Simulation summary

Formula  Symmetry  System  Functional  Surface energy [J/m²]
U2O2Te  I4/mmm  (101) surface, ending in U over O  DFT-r2SCAN  0.83